First-principles data

r²SCAN run on GaIn₂BSb₄ (Pmm2), neutral Ga-on-In antisite defect, 32-atom supercell finished: average outward relaxation of the first-neighbor shell around the defect = -0.125 Å, maximum host-atom displacement = 0.145 Å